DFT results

Crystal & Space group & experimental value & Functional & Largest atomic moment [μB] & Magnetisation [T] & Lead of parallel spins over the best other order [meV per magnetic atom] \\
\hline
rhombohedral LiCrS2 & R3m & LiCrS2 (phase not stated): ordered moment 2.26 μB (for Cr, 4.2 K) & r2SCAN+rVV10 & 2.75 & 0.00 & -1 \\